* oxygen interstitial near the heterointerface of an amorphous HfO2 film on amorphous In3GaZn2O8, 5.9 Å from interface 1 in a-HfO2, coordinated by 2 Hf and 1 O in the +2 charge state and by 3 Hf in the -2 charge state: HISS (remark: one site in one model; a metastable level in HSE06; the glass itself may hold the carrier; the same calculation in HSE06 missed its lab check) (0/-1) charge transition level above the VBM of amorphous In3GaZn2O8 2.31 eV
* O-vacancy defect near the interface of an amorphous Al2O3 film on amorphous In3GaZn2O8, interface 2, depth 1.4 Å into a-Al2O3, 3 aluminum neighbors: HISS (remark: one site in one model; one charge is only metastable; a nearby site is lower; a lower state of another sort isn't counted; includes a wider rearrangement of the stack; a lower structure may be missing; the same calculation in HSE06 missed its lab check) (+2/0) charge transition level above the VBM of amorphous In3GaZn2O8 3.57 eV